NH2/NH-terminated a-Si3N4 (4.3 NH2 nm⁻², 4.3 NH nm⁻²), etch step (*N)2(*NH)Si(NH2) + H2O(g) → (*N)2(*NH)Si(OH) + NH3(g) (H2O replacing NH2), at the Si that starts bonded to N at 1.71, N at 1.71, N at 1.81 and N at 1.85 Å, whose 1.71 Å bond breaks, 1.16 nm² cell / RPBE//r2SCAN+rVV10 (remark: not checked against measurements; one patch of a glass that a learned potential made; one site of one small amorphous model; the surface is metastable, as it has a lower form) / initial-state adsorption energy E_ad (negative for binding) -0.14 eV / reaction energy from separated reactants to separated products at the most favorable site found -0.68 eV